DFT results

an unsupported (100) nanosheet comprising 6 cationic layers of orthorhombic Pca21-Hf0.5Zr0.5O2 (polar c axis, Hf/Zr ordered in alternate planes, 1 × 2 lateral cell, clean slab, 1 substitutional Be at Hf sites with 1 vacant O site per 51 Å² cell, dopants in the middle of the slab) was studied in LDA on r²SCAN+rVV10 geometries (remark: not checked against measurements; the doped film is only metastable; includes a rearrangement of a face), where its solution energy per beryllium atom from wurtzite BeO, releasing monoclinic HfO2 equals 3.091 eV per Be.